At the r²SCAN level, CrB4 (Pnnm) shows an elastic compliance S11 at 0 K of 1.84 1/TPa, an elastic compliance S22 at 0 K of 1.13 1/TPa, an elastic compliance S33 at 0 K of 2.14 1/TPa, an elastic compliance S12 at 0 K of -0.09 1/TPa, an elastic compliance S13 at 0 K of -0.36 1/TPa and an elastic compliance S23 at 0 K of -0.20 1/TPa. At the r²SCAN+U level, Mn3(BO3)2 (Pnnm) shows an elastic compliance S11 at 0 K of 5.49 1/TPa, an elastic compliance S22 at 0 K of 6.69 1/TPa, an elastic compliance S33 at 0 K of 5.79 1/TPa, an elastic compliance S12 at 0 K of -2.13 1/TPa, an elastic compliance S13 at 0 K of -1.63 1/TPa and an elastic compliance S23 at 0 K of -1.31 1/TPa.